DFT results

rock-salt KF (100) on a cubic BaO (100) substrate
functional: r²SCAN+rVV10 with HSE06 band edges
valence band offset Ev(film) − Ev(substrate): -4.00 eV
conduction band offset Ec(film) − Ec(substrate): 1.18 eV

R-3c Al2O3(0001) on P63/mmc WSe2(0001)
functional: r²SCAN+rVV10 with HSE06 band edges
valence band offset Ev(film) − Ev(substrate): -2.68 eV
conduction band offset Ec(film) − Ec(substrate): 4.11 eV

cubic NaF (100) on an orthorhombic CaCl2 (100) substrate
functional: r²SCAN+rVV10 with HSE06 band edges
valence band offset Ev(film) − Ev(substrate): -1.94 eV
conduction band offset Ec(film) − Ec(substrate): -0.147 eV

rhombohedral Al2O3 (0001) on a trigonal SrMg2N2 (0001) substrate
functional: r²SCAN+rVV10 with HSE06 band edges
valence band offset Ev(film) − Ev(substrate): -4.54 eV
conduction band offset Ec(film) − Ec(substrate): 0.714 eV

perovskite CaSnO3 (100) on a cubic AlSb (110) substrate
functional: r²SCAN+rVV10 with HSE06 band edges
valence band offset Ev(film) − Ev(substrate): -3.57 eV
conduction band offset Ec(film) − Ec(substrate): -0.914 eV

P42/mnm CoF2(100) on Pnma YScO3(001)
functional: r²SCAN+rVV10 with HSE06 band edges
valence band offset Ev(film) − Ev(substrate): 0.426 eV
conduction band offset Ec(film) − Ec(substrate): -0.910 eV

Fm-3m KF(100) on Fm-3m CaF2(110)
functional: r²SCAN+rVV10 with HSE06 band edges
valence band offset Ev(film) − Ev(substrate): -0.180 eV
conduction band offset Ec(film) − Ec(substrate): -1.27 eV

cubic CeO2 (110) on a cubic ZnS (110) substrate
functional: r²SCAN+rVV10 with HSE06 band edges
valence band offset Ev(film) − Ev(substrate): -1.83 eV
conduction band offset Ec(film) − Ec(substrate): -1.75 eV

Fm-3m CaS(100) on F-43m CdTe(100)
functional: r²SCAN+rVV10 with HSE06 band edges
valence band offset Ev(film) − Ev(substrate): -1.32 eV
conduction band offset Ec(film) − Ec(substrate): 0.785 eV

P42/mnm MgF2(101) on P63/mmc WS2(0001)
functional: r²SCAN+rVV10 with HSE06 band edges
valence band offset Ev(film) − Ev(substrate): -4.88 eV
conduction band offset Ec(film) − Ec(substrate): 3.25 eV

hexagonal ZnO (10-10) on a trigonal Hf2N2S (0001) substrate
functional: r²SCAN+rVV10 with HSE06 band edges
valence band offset Ev(film) − Ev(substrate): -1.64 eV
conduction band offset Ec(film) − Ec(substrate): -0.872 eV

Pm-3m KZnF3(100) on Pnma CaZrO3(010)
functional: r²SCAN+rVV10 with HSE06 band edges
valence band offset Ev(film) − Ev(substrate): -1.72 eV
conduction band offset Ec(film) − Ec(substrate): -0.971 eV

cubic KBr (100) on an antifluorite Na2Te (111) substrate
functional: r²SCAN+rVV10 with HSE06 band edges
valence band offset Ev(film) − Ev(substrate): -2.18 eV
conduction band offset Ec(film) − Ec(substrate): 0.619 eV

δ-ZnCl2 (010) on a tetragonal K2HgO2 (001) substrate
functional: r²SCAN+rVV10 with HSE06 band edges
valence band offset Ev(film) − Ev(substrate): -4.54 eV
conduction band offset Ec(film) − Ec(substrate): -2.26 eV

hexagonal BN (0001) on an orthorhombic CsO (010) substrate, lattice match 2
functional: r²SCAN+rVV10 with HSE06 band edges
valence band offset Ev(film) − Ev(substrate): -2.90 eV
conduction band offset Ec(film) − Ec(substrate): -0.608 eV

cubic SrS (100) on a cubic SnF3 (100) substrate
functional: r²SCAN+rVV10 with HSE06 band edges
valence band offset Ev(film) − Ev(substrate): 0.904 eV
conduction band offset Ec(film) − Ec(substrate): 0.350 eV

tetragonal SnO2 (101) on a TiO2 (101) [P42/mnm] substrate, lattice match 3
functional: r²SCAN+rVV10 with HSE06 band edges
valence band offset Ev(film) − Ev(substrate): -0.526 eV
conduction band offset Ec(film) − Ec(substrate): -1.05 eV

rock-salt KF (100) on an orthorhombic CaBr2 (100) substrate
functional: r²SCAN+rVV10 with HSE06 band edges
valence band offset Ev(film) − Ev(substrate): 0.528 eV
conduction band offset Ec(film) − Ec(substrate): 3.04 eV

monoclinic Bi2In4S9 (100) on a tetragonal BaTiO3 (100) substrate
functional: r²SCAN+rVV10 with HSE06 band edges
valence band offset Ev(film) − Ev(substrate): 1.58 eV
conduction band offset Ec(film) − Ec(substrate): 0.603 eV

B1 NaI (100) on a cubic SrTiO3 (100) substrate
functional: r²SCAN+rVV10 with HSE06 band edges
valence band offset Ev(film) − Ev(substrate): 1.74 eV
conduction band offset Ec(film) − Ec(substrate): 2.88 eV

rhombohedral Al2O3 (0001) on a rhombohedral Ga2O3 (0001) substrate
functional: r²SCAN+rVV10 with HSE06 band edges
valence band offset Ev(film) − Ev(substrate): -0.0660 eV
conduction band offset Ec(film) − Ec(substrate): 3.50 eV
measured: the interface of Al2O3 with Ga2O3: valence band offset = 0.5 eV (Ga2O3's edge is the higher, single crystal, gamma-Al2O3 by PLD, XPS Kraut method); the interface of Ga2O3 with Al2O3 (γ): conduction band offset = 1.9 eV (Al2O3's edge is the higher, film, Al2O3 by pulsed laser deposition)

sillenite Bi12SiO20 (100) on a cubic KBr (100) substrate
functional: r²SCAN+rVV10 with HSE06 band edges
valence band offset Ev(film) − Ev(substrate): 0.0283 eV
conduction band offset Ec(film) − Ec(substrate): -2.12 eV

rock-salt MgO (100) on a rhombohedral Bi2GeTe4 (0001) substrate
functional: r²SCAN+rVV10 with HSE06 band edges
valence band offset Ev(film) − Ev(substrate): -1.57 eV
conduction band offset Ec(film) − Ec(substrate): 4.78 eV

InSe (0001) [P63/mmc] on a monoclinic Zn3Mo2O9 (001) substrate
functional: r²SCAN+rVV10 with HSE06 band edges
valence band offset Ev(film) − Ev(substrate): 1.31 eV
conduction band offset Ec(film) − Ec(substrate): -1.98 eV

orthorhombic Ca2SiO4 (010) on an orthorhombic CsS (011) substrate
functional: r²SCAN+rVV10 with HSE06 band edges
valence band offset Ev(film) − Ev(substrate): -2.58 eV
conduction band offset Ec(film) − Ec(substrate): 0.650 eV

cubic BN (110) on a pyrochlore La2Zr2O7 (110) substrate
functional: r²SCAN+rVV10 with HSE06 band edges
valence band offset Ev(film) − Ev(substrate): 0.592 eV
conduction band offset Ec(film) − Ec(substrate): 0.838 eV

tetragonal SnO2 (110) on an orthorhombic ScAlN2 (110) [wurtzite (10-10)] substrate, lattice match 2
functional: r²SCAN+rVV10 with HSE06 band edges
valence band offset Ev(film) − Ev(substrate): -2.22 eV
conduction band offset Ec(film) − Ec(substrate): -3.58 eV

Fm-3m RbCl(100) on Cmcm InI(010)
functional: r²SCAN+rVV10 with HSE06 band edges
valence band offset Ev(film) − Ev(substrate): -2.98 eV
conduction band offset Ec(film) − Ec(substrate): 1.89 eV

trigonal PtS2 (0001) on a trigonal BaMg2Sb2 (0001) substrate
functional: r²SCAN+rVV10 with HSE06 band edges
valence band offset Ev(film) − Ev(substrate): -0.886 eV
conduction band offset Ec(film) − Ec(substrate): -0.852 eV

TiO2 (112) [I41/amd] on a tetragonal HfO2 (100) substrate
functional: r²SCAN+rVV10 with HSE06 band edges
valence band offset Ev(film) − Ev(substrate): -0.595 eV
conduction band offset Ec(film) − Ec(substrate): -3.31 eV

TiO2 (112) [I41/amd] on an orthorhombic CaTiO3 (010) substrate
functional: r²SCAN+rVV10 with HSE06 band edges
valence band offset Ev(film) − Ev(substrate): -0.0280 eV
conduction band offset Ec(film) − Ec(substrate): -0.362 eV

F-43m CuBr(110) on Cc Cu2GeSe3(010)
functional: r²SCAN+rVV10 with HSE06 band edges
valence band offset Ev(film) − Ev(substrate): -0.596 eV
conduction band offset Ec(film) − Ec(substrate): 1.11 eV